DFT results

A surface Zr atom (bonded to 6 O, and to Cl of the adsorbate; 0.8 Å below the adsorbate-free surface's top heavy atom; one of 3 alike) beside the adsorbed product of the step SiCl3* → SiCl2* + Cl* (earlier: Si2Cl6 dissociates at its bond to SiCl3; SiCl3 = trichlorosilyl) on clean (-111)-oriented monoclinic ZrO2 surface (adsorption density 0.75 nm⁻²) was studied in r2SCAN ΔSCF on r2SCAN+rVV10 geometries (remark: its lab check passed, but had no case like this; its calibration, in a metal, may not carry over; the product may have lower forms; less sure for a transition metal in a compound), where its Zr 3d5/2 BE (vs. E_vac of the adsorbate-free surface, one-point calibration to experiment) equals 186.61 eV.